DFT results

pristine rutile TiO₂(110), surface Ti atom (bonded to 4 O, and to 2 F of the adsorbate; 1.2 Å below the adsorbate-free surface's top heavy atom; Ti-O 1.82 to 2.00 Å, Ti-adsorbate F 1.87 to 2.13 Å) beside reacted MoF6 (split into F4MoO (with O from the slab, on O and Ti) and 2 × F (on Ti)), adsorbed at an areal density of 0.87/nm² / r2SCAN on r2SCAN+rVV10 geometries (remark: other products may be lower; less sure, as electrons probably drifted into a level that the hole pulls down) / Ti Bader charge (core-hole state, incl. hole charge): 2.15 e